Pb2Sc5Zr2N6 (I4/mmm) / r²SCAN+rVV10 / crystallographic density Dx: 6.54 g/cm³ / decomposition energy ΔEd (compound minus competing phases): 161 meV per atom / cohesive energy (E_coh): 6.23 eV per atom / density of states at the Fermi level: 0.22 per eV per atom